Formula; Symmetry; Case; Theory; Remark; Isotropic hyperfine coupling constant of ¹⁷⁷Hf [MHz]; b(¹⁷⁷Hf) in A∥ = a + 2b [MHz]
monoclinic HfO₂; No. 14; La incorporated on the Hf sublattice (LaHf), charge +2, spin 3/2, about C1 symmetry, nucleus: Hf with 7 O at 2.05 to 2.18 Å, 7.05 Å from the atom with the most spin; hybrid DFT (HSE06); "a lower, rearranged state exists; the isotropic part lacks core polarization"; -8.54; 0.25